{"compound": "NaLiMn2S4", "space_group": "Pmm2", "system": "+0.5% biaxial strain in the (001) plane", "method": "DFT (PBE)", "remark": "not the ground state", "net magnetic moment μ [μ_B/atom]": 0.99}
{"compound": "Cu₂NiCo₃", "space_group": "Cm", "method": "DFT (PBE)", "net magnetic moment μ [μ_B/atom]": 0.92}